Calculated properties

Formula  Space group  Theory  Remark  Maximum zone-center phonon frequency (no LO-TO splitting) [cm-1]
monoclinic MgAg2SiSSe3  Cm  PET-OMat-S (machine-learned potential)  without LO-TO splitting  447